## LiPdGa2 (Fm-3m), at 15 GPa
GGA-PBEsol results
lowest q = 0 optical phonon frequency ν_opt (minus sign if imaginary): 189.3 1/cm

## trigonal SeSn3Te2 (P-3m1, trigonal)
GGA-PBE results
lowest q = 0 optical phonon frequency ν_opt (minus sign if imaginary): -50.48 1/cm

## hexagonal Ca2SSe (P-6m2, hexagonal)
DFT-LDA results
lowest q = 0 optical phonon frequency ν_opt (minus sign if imaginary): 101.0 1/cm

## rhombohedral Al2NP (R3m, rhombohedral)
PET-OMAD-S (machine-learned potential) results
lowest q = 0 optical phonon frequency ν_opt (minus sign if imaginary): 163.3 1/cm

## orthorhombic sodium rubidium fluoride (Na3RbF4) (Cmmm, orthorhombic)
PET-MAD-S 1.6 (machine-learned potential) results
lowest q = 0 optical phonon frequency ν_opt (minus sign if imaginary): 57.89 1/cm

## rhombohedral strontium yttrium silicide (Sr3YSi8) (R32, rhombohedral)
SevenNet-0 (machine-learned potential) results
lowest q = 0 optical phonon frequency ν_opt (minus sign if imaginary): 15.22 1/cm

## cubic intermetallic V3W (Fm-3m, cubic)
r2SCAN meta-GGA results
lowest q = 0 optical phonon frequency ν_opt (minus sign if imaginary): 203.7 1/cm

## ZrSnS4 (P2/m)
rVV10 results
lowest q = 0 optical phonon frequency ν_opt (minus sign if imaginary): 32.01 1/cm

## monoclinic intermetallic PdNi3Ag2Sn2 (Pm, monoclinic)
SevenNet-0 (machine-learned potential) results
lowest q = 0 optical phonon frequency ν_opt (minus sign if imaginary): 64.66 1/cm

## cubic titanium palladium platinum silicide (Ti4PdPt3Si4) (P-43m, cubic)
GGA-PBEsol results
lowest q = 0 optical phonon frequency ν_opt (minus sign if imaginary): 115.8 1/cm
ne − no: 0.000

## TaZrV2Si4 (Pmm2)
PET-OMat-S (machine-learned potential) results
lowest q = 0 optical phonon frequency ν_opt (minus sign if imaginary): 48.53 1/cm

## cubic perovskite BaO3Zr
rigid-ion Morse (force field) results
lowest q = 0 optical phonon frequency ν_opt (minus sign if imaginary): 134.6 1/cm

## tetragonal Cd4O4SbY (P4/mmm, tetragonal), 5 GPa
PET-OMAD-S (machine-learned potential) results
lowest q = 0 optical phonon frequency ν_opt (minus sign if imaginary): 39.66 1/cm

## hexagonal MoS2Te2W (P-6m2, hexagonal)
rVV10 results
lowest q = 0 optical phonon frequency ν_opt (minus sign if imaginary): 24.25 1/cm

## hexagonal tungsten sulfide (WS2) (P6_3/mmc, hexagonal), (0001) in-plane biaxial strain of +3.6%, no out-of-plane cell relaxation
PBE+D3(BJ) results
lowest q = 0 optical phonon frequency ν_opt (minus sign if imaginary): 23.86 1/cm
average electronic part of the relative permittivity: 11.95
experimental value: unstrained WS2 (3R, R3m): electronic permittivity = 19 (in the basal plane, 298 K, derived from reflectance at 0.83 um)

## ScInN2 (P4/mmm)
r2SCAN meta-GGA results
lowest q = 0 optical phonon frequency ν_opt (minus sign if imaginary): 159.3 1/cm
average electronic part of the relative permittivity: 8.868

## Na2TaNbO6 (R3), -3% biaxial strain in the (0001) plane
GGA-PBE results
lowest q = 0 optical phonon frequency ν_opt (minus sign if imaginary): 110.8 1/cm

## orthorhombic niobium tungsten oxide (NbWO4) (Cmmm, orthorhombic), biaxial ε∥ = +1%, (001) plane
GGA-PBE results
lowest q = 0 optical phonon frequency ν_opt (minus sign if imaginary): 144.6 1/cm

## tetragonal hafnium zirconium oxide (HfZrO4) (P-4m2, tetragonal), ε_[110] = +0.8%, uniaxial
GGA-PBEsol results
lowest q = 0 optical phonon frequency ν_opt (minus sign if imaginary): 88.93 1/cm
average electronic part of the relative permittivity: 5.369
orientationally averaged refractive index in the long-wavelength limit: 2.317

## hexagonal intermetallic LaCu2 (P6/mmm, hexagonal)
GGA-PBEsol results
lowest q = 0 optical phonon frequency ν_opt (minus sign if imaginary): 120.6 1/cm

## monoclinic tantalum zirconium titanium nitride (TaZrTi2N4) (C2/m, monoclinic)
SevenNet-l3i5 (machine-learned potential) results
lowest q = 0 optical phonon frequency ν_opt (minus sign if imaginary): 72.60 1/cm

## rhombohedral GeMg2O6Si (R3, rhombohedral), (0001) in-plane biaxial strain of +1.5%, no out-of-plane cell relaxation
DFT-LDA results
lowest q = 0 optical phonon frequency ν_opt (minus sign if imaginary): 241.9 1/cm
average electronic part of the relative permittivity: 3.406
orientationally averaged refractive index in the long-wavelength limit: 1.846
ne − no: -0.088

## Ge3Si3N8 (R3)
MACE-MPA-0+D3(BJ) (machine-learned potential) results
lowest q = 0 optical phonon frequency ν_opt (minus sign if imaginary): 167.6 1/cm

## cubic intermetallic LiCaBi (F-43m, cubic)
MACE-MPA-0 (machine-learned potential) results
lowest q = 0 optical phonon frequency ν_opt (minus sign if imaginary): 156.8 1/cm

## rhombohedral Al7AsP6 (R3m, rhombohedral)
GFN1-xTB (tight binding) results
lowest q = 0 optical phonon frequency ν_opt (minus sign if imaginary): 43.64 1/cm

## graphite (C) (P6_3/mmc, hexagonal), biaxial ε∥ = +2%, (0001) plane
rVV10 results
remark: doubtful
lowest q = 0 optical phonon frequency ν_opt (minus sign if imaginary): -47.73 1/cm

## AlSb, sheet
GGA-PBEsol results
lowest q = 0 optical phonon frequency ν_opt (minus sign if imaginary): -27.42 1/cm

## L12 Al3Sc
r2SCAN meta-GGA results
lowest q = 0 optical phonon frequency ν_opt (minus sign if imaginary): 242.3 1/cm

## yttrium zirconium chloride (YZrCl2), two-dimensional crystal, strained +1.2% along both in-plane axes
r2SCAN meta-GGA results
lowest q = 0 optical phonon frequency ν_opt (minus sign if imaginary): 77.53 1/cm

## cubic yttrium iron oxide (YFeO3) (Pm-3m, cubic)
SevenNet-0 (machine-learned potential) results
lowest q = 0 optical phonon frequency ν_opt (minus sign if imaginary): -196.4 1/cm

## orthorhombic GeNbO4 (Cmmm, orthorhombic)
r2SCAN meta-GGA results
lowest q = 0 optical phonon frequency ν_opt (minus sign if imaginary): 137.7 1/cm

## orthorhombic GaIn2P2Sb (Imm2, orthorhombic)
DFT-LDA results
lowest q = 0 optical phonon frequency ν_opt (minus sign if imaginary): 60.51 1/cm